Simulation summary

Task: estimate the HSE06 on r2SCAN geometries result for a Ga atom (bonded to 4 O; 3.22 Å from the defect) at an O vacancy holding one H (charge -1; as H on metal; the missing O was bonded to 2 In, 1 Ga and 1 Zn; nearest metals In at 2.1 Å, Ga at 2.1 Å, Zn at 2.2 Å, In at 2.3 Å and Zn at 3.3 Å) in amorphous InGaZnO4 (remark: such values missed their lab check; a learned potential made the glass; it may ionize in a larger cell; metals trap two of the electrons, and in HSE06 such forms are almost never as stable as charge +1).
Answer: C_Q (e²qQ/h) of ⁷¹Ga -21.1 MHz

Task: estimate the HISS result for F occupying the oxygen site in amorphous 1:3:6 In-Ga-Zn oxide (where the host O atom was bonded to Zn at 1.92 and 1.97 Å, to Ga at 2.03 Å and to In at 2.23 Å) (remark: a learned potential made the glass; not checked against measurements; one site in one model; a lower form of another sort isn't counted).
Answer: reaction energy ΔE for V_O (charge 0) + ½F2 → filled site (charge +1) with E_F at the conduction band minimum (negative if favourable) -4.11 eV

Task: estimate the harmonic transition-state theory on RPBE//rev-vdW-DF2 result for the reaction AlH3(N(CH3)3)* → AlH2(N(CH3)3)* + H* on Ir(111) precovered with 11.6 Al per nm² (in-plane cell area 1.03 nm²) (remark: the surface itself rearranges; an adsorbed state may be short-lived; the search may have missed a lower arrangement of the layer; no saddle, as the path falls straight to the products; may be too fast, as any rise to the separated fragments isn't counted).
Answer: log₁₀ of the forward rate constant k_f (s⁻¹) at 200 °C 13.0, log₁₀ of the forward rate constant k_f (s⁻¹) at 300 °C 13.1 and log₁₀ of the forward rate constant k_f (s⁻¹) at 400 °C 13.1

Task: estimate the ωB97M-V//r2SCAN+rVV10 result for the etch step (*O)2SiF2 + H2O(g) → (*O)SiF2(OH) + *OH (H2O breaking the Si-O back bond) on amorphous SiO2 surface bearing 4.1 OH per square nanometre (four-coordinate silicon site, initial bond distances 1.58 and 1.58 Å to fluorine, 1.59 and 1.61 Å to oxygen, 1.45 nm² cell) (remark: r2SCAN+rVV10 missed its lab check on barriers; one patch of a glass that a learned potential made; one site of one small amorphous model; the reference surface relaxed to a lower form; the surface is metastable, as it has a lower form).
Answer: barrier height measured from the adsorbed state 1.15 eV, E_TS relative to the separated reactants 0.75 eV, activation barrier in the reverse direction 0.95 eV and effective barrier, defined as the largest rise from any state to a later state 1.15 eV

Task: estimate the ωB97M-V/C-PCM//B3LYP-D4 result for aqueous Si–N bond cleavage in SiF3-NHSiH3 (Si3N4 cluster model) by H2O with the assistance of NH3 (associative pathway, 3 additional explicit waters, etchant concentration 1 mol/L) (remark: this method missed its lab check; ωB97M-V's Si-N barriers are far below those from measured etch rates).
Answer: ΔG‡(25 °C, largest rise from reactants or any earlier minimum) 33.3 kJ/mol and base-10 logarithm of the per-bond Eyring rate in s⁻¹ at 25 °C and an etchant concentration of 1 mol L⁻¹ 7.0

Q: What does PBE0-D3(BJ)/SMD//B3LYP-D4 give for NH3-mediated Si–O bond hydrolysis in Si(OSiH3)F2–OSiH3 (SiO2 cluster model) in water (associative pathway, 3 additional explicit waters, etchant concentration 1 mol/L) (remark: this method missed its lab check; the change with temperature is unreliable)?
A: The base-10 logarithm of the per-bond Eyring rate in s⁻¹ at 80 °C and an etchant concentration of 1 mol L⁻¹ is 4.7.

Q: What does r2SCAN+rVV10 give for the etch step (*Ge)2(*GeCl)SiCl → the surface without it + SiCl2(g) (SiCl2 leaving, with its neighbour's Cl) on (100) surface of Si0.5Ge0.5 in the 2×1 reconstruction with one Cl at each end of every dimer (at the Si that starts bonded to Cl at 2.04, Ge at 2.38, Ge at 2.39 and Ge at 2.46 Å, whose 2.39 Å bond breaks, whose 2.38 Å bond breaks, whose 2.46 Å bond breaks, 1.22 nm² cell) (remark: this method missed its lab check on barriers; for the first to leave a perfect terrace; one random arrangement of the alloy)?
A: The ΔE‡ is 3.67 eV, the reverse activation barrier with respect to the adsorbed final state is 0.21 eV and the overall activation energy (maximum energy rise from any state to any later state, desorption included) is 4.22 eV.

Q: What does DD-PBE0 give for chlorine substituting for oxygen in amorphous indium zinc oxide with In:Zn = 5:1 (averaged across sites, E_F at the CBM, relative to half the Cl2 and half the O2 energies) (remark: a learned potential made the glass; not checked against measurements; the sites that gave a value needn't be typical; some sites trap no further electrons; some of its traps are shallow in r2SCAN, and may ionise in a larger cell)?
A: The charged-state formation energy (q = -1) is 3.56 eV.

Task: estimate the RPBE on r2SCAN+rVV10 geometries result for isolated K atom on defective free-standing ML 1H-MoS2 (one V_S, upper S sublayer) (remark: not checked against measurements).
Answer: out-of-plane diffusion barrier across the sheet from the top side, from the landing site 10.08 eV and activation energy for passing through the sheet from below, starting from the landing site 9.78 eV

Task: estimate the HISS result for platinum incorporated on the gallium sublattice (PtGa) in AsGa (total magnetic moment 0 μB for q = -1 and 1 μB for q = -2) (remark: the spin is unsure).
Answer: mass-weighted displacement ΔQ between charge states -1 and -2 5.37 amu^½ Å and maximum ionic displacement between the -1 and -2 charge states 0.21 Å

Q: What does rev-vdW-DF2 give for the band of the O-H stretch of OH bonded to three Zn (one mode per cell) at the reacting site after the step O-H* + SiMe3(NMe2) → O-SiMe3* + HNMe2 on hydroxylated wurtzite ZnO(0001) slab carrying 5.6 bridging OH groups per square nanometer (in-plane cell area of 1.1 nm²) (remark: not checked against measurements; the slab has an unscreened polarization field; the product may have lower forms)?
A: The IR intensity per cell with the field normal to the surface is 13 km/mol.

Task: estimate the ωB97M-V/SMD//B3LYP-D4 result for the aqueous cleavage of the Si-Si bond of Si(OH)3-SiH3 (a cluster model of silicon) by F⁻ (2 further explicit waters, etchant at 1 mol/L, associative path) (remark: this method missed its lab check; B3LYP-D4 and ωB97M-V disagree, so the saddle may be misplaced).
Answer: ΔG‡(25 °C, largest rise from reactants or any earlier minimum) 35.0 kJ/mol, base-10 logarithm of the per-bond Eyring rate in s⁻¹ at 25 °C and an etchant concentration of 1 mol L⁻¹ 6.7 and per-bond log_10(k_TST/L mol⁻¹ s⁻¹) at 25 °C in the dilute limit 6.7

Q: What does ωB97X-D3(BJ) give for gaseous SnEt4 (name: tetraethyltin)?
A: The q_Hirshfeld(Sn) is 0.48 e and the Hirshfeld charge of each ethyl fragment is -0.12 e.

Task: estimate the PBEsol ΔSCF on r2SCAN+rVV10 geometries result for a C atom (bonded to 3 H and N; one of 6 alike) of intact adsorbed HfCp(NMe2)3 on hydroxylated monoclinic HfO2(-111), with 2.3 terminal OH and 2.3 bridging OH per nm² (coverage 0.76 per nm²) (remark: not checked against measurements).
Answer: binding-energy shift of the C 1s photoelectron line from that of C with 3 H and one N as bonded neighbours in the gaseous HfCp(NMe2)3 precursor -0.16 eV

Q: What does optB86b-vdW on r2SCAN geometries give for silver incorporated on the titanium sublattice (AgTi) in CTi (space group #225) (remark: not checked against measurements)?
A: The Ag impurity formation energy, referenced to bulk Ag and bulk Ti is 7.45 eV.

Q: What does r2SCAN ΔSCF on r2SCAN+rVV10 geometries give for a C atom (in C8H11O2Si; bonded to 2 C and Si) of the adsorbed product of the step Si-H* + SiPh(OMe)3 → Si-SiPh(OMe)2* + MeOH on Si(100)-(2×1), with one H on each dimer atom (coverage 0.85 per nm²) (remark: not checked against measurements; the product may have lower forms)?
A: The core-level C 1s binding-energy shift (relative to C bonded to 2 C and Si in gaseous SiPh(OMe)3) is -0.84 eV, the initial-state part of the C 1s shift (relative to C bonded to 2 C and Si in gaseous SiPh(OMe)3) is 0.43 eV and the final-state (screening) part of the C 1s shift (relative to C bonded to 2 C and Si in gaseous SiPh(OMe)3) is -1.27 eV.

Task: estimate the r²SCAN result for diffusion of interstitial platinum in 4H-CSi (path: the lowest for long-range travel within one plane, charge 0) (remark: not checked against measurements).
Answer: lowest principal value of the migration dipole tensor, P_saddle − ⟨P_ground⟩ with the ground state averaged over its orientations (positive when it dilates the lattice) -10.0 eV, intermediate principal component of the activation elastic dipole, saddle point minus orientation-averaged ground state (positive if it expands the crystal) 3.0 eV and ΔP_max, largest principal elastic dipole of the transition state after subtracting the orientation-averaged ground-state dipole (positive for dilatation of the crystal) 13.1 eV

Task: estimate the r2SCAN+rVV10 result for one Zn adatom on free-standing monolayer h-BN with a four-atom hole (one N and its three neighbours) whose 6 rim atoms each carry one H (relaxed adsorption geometry).
Answer: Q_B(Zn) 0.04 e, atomic moment of zinc by Hirshfeld analysis 0.00 Bohr magnetons, total magnetization 0 Bohr magnetons and shortest Zn-B distance 3.30 Å

Task: estimate the rev-vdW-DF2//r2SCAN+rVV10 result for tetrakis(tert-butoxo)hafnium adsorbed on a full inhibitor layer of butanethiol (bound by BuSH → C4H9* + S* + ½ H2; 2.7 per nm²), less one molecule per cell, on pristine W(110) (A = 1.48 nm² per cell) (remark: not checked against measurements).
Answer: molecular adsorption energy (negative if bound) -1.03 eV

Q: What does HSE06 give for yttrium incorporated on the gallium sublattice (YGa) in CuAu-ordered Ga0.5Al0.5As (ordered alloy)?
A: The Y–As nearest-neighbour bond length for charge 0 is 2.72 Å and the Δr(Y) from the lattice site, q = 0 is 0.05 Å.

Task: estimate the r²SCAN result for an In atom (bonded to 5 O; 2.05 Å from the defect) at an O vacancy (charge 0; the missing O was bonded to 4 In; nearest metals In at 1.9 Å, In at 2.1 Å, In at 2.3 Å, In at 3.0 Å and Ga at 3.2 Å) in amorphous InGaO_x (In/Ga = 3/1) (remark: such values missed their lab check, which had only other elements; a learned potential made the glass; it may ionize in a larger cell).
Answer: indium-115 quadrupolar coupling C_Q 105 MHz and electric field gradient asymmetry parameter 0.48

Q: What does DD-r2SCAN give for chromium incorporated on the lanthanum sublattice (CrLa) in hexagonal La2O3 (ground-state structure at each charge state q) (remark: not checked against measurements)?
A: The relaxation volume in charge state 0 is -4.3 Å3.

Task: estimate the LDA result for an antiparallel bilayer of MoSe2 on WSe2 in AbA AcA stacking (stacking sequence read from the bottom up, capital letters denote anions, lattice-matched by strain) (remark: not checked against measurements).
Answer: E − E(AbA BaB) 75.28 meV per unit cell, vdW gap d_vdW (atomic plane to atomic plane) 3.755 Å and potential step (top vacuum minus bottom vacuum) -18.9 mV

Q: What does r2SCAN+rVV10 give for monoclinic (P21/c) Hf0.25Zr0.75O2 with Ge on 6.25% of the cation sites (stress-free, one quasi-random Zr23Hf7Ge2O64 cell) (remark: not checked against measurements)?
A: The tr(ε_∞)/3 is 4.77.